DFT results

Within DFT-r2SCAN, Hf4ZrFe5 (P4/mmm) is found to have a density of electronic states g(E) within roughly 0.2 eV on either side of the Fermi level of 0.265 states/eV per atom.
Within DFT-PBEsol, neutral Ni on the Co site (next to 8 Co and 4 Fe) in tetragonal Co5 Fe2 Ni1 (I4/mmm, No. 139) (32-atom supercell) (remark: doubtful: two programs disagree under PBEsol) is found to have a density of electronic states g(E) within roughly 0.4 eV on either side of the Fermi level of 1.101 states/eV per atom and a spin polarization near E_F of -38.35 %.
Within MACE-MPA-0+D3(BJ) (machine-learned potential), a Ta-on-Ca substitution in brownmillerite Ca2Al2O5 (1 out of 8) is found to have a ΔE_sub of 6.6 eV.
Within DFT-r2SCAN, the (10-10) surface of Y3Ag3Si2Ge (P-62m) (18.1 Å film) is found to have a specific surface energy of 1.6 J m-2.
triclinic Ba4 Ni7 P12 Pt1 (P-1, No. 2) was studied in DFT-r2SCAN (remark: doubtful: it includes the strain energy of another functional's geometry), where its mixing enthalpy with respect to P21/c BaPt2P3 and P21/c BaNi2P3 equals 2.347 meV atom⁻¹.
Sb substituting for Te in Ga2SeTe2 (Cm) (1 in 14) was studied in optB88-vdW (remark: doubtful: it includes the strain energy of another functional's geometry), where its ΔE_sub equals 1.0 eV.
Neutral Pt on the Zn site (5-fold site) in tetragonal Ga4 Pt1 Sr2 Zn3 (P-4m2, No. 115) (30-atom supercell) was studied in DFT-r2SCAN, where its density of electronic states g(E) within roughly 0.4 eV on either side of the Fermi level equals 0.405 states/eV per atom.
tetragonal Mo1 Ni2 (I4/mmm, No. 139) was studied in DFT-PBEsol, where its lowest q = 0 optical phonon frequency ν_opt (minus sign if imaginary) equals 172.2 cm⁻¹.
Within DFT-HSE06, the rhombohedral Cs5 Cu1 Sb2(10-10) surface (R-3m, No. 166) (film 9.2 angstroms in thickness) (remark: doubtful: the gap is so narrow that the bands may be crossed or inverted) is found to have a theoretical minimum direct energy gap of 0.162 eV.
C substituting for O in La2ZnO2 (I4/mmm) (1 in 10) was studied in DFT-HSE06, where its density of electronic states g(E) within roughly 0.4 eV on either side of the Fermi level equals 0.248 states/eV per atom.
the tetragonal Cu8 Pd1(100) surface (I4/mmm, No. 139) (film 11.5 angstroms in thickness) was studied in DFT-PBEsol (remark: doubtful), where its density of electronic states g(E) within roughly 0.2 eV on either side of the Fermi level equals 0.341 states/eV per atom.
Within DFT-HSE06, neutral Au on the Ni site (next to 1 Au, 7 In and 3 Ni) in trigonal Au1 In2 Ni1 Pd1 (P3m1, No. 156) (30-atom cell, μ_i = μ_i(pure element)) (remark: doubtful: it includes the strain energy of another functional's geometry) is found to have an E_form of -0.2 eV.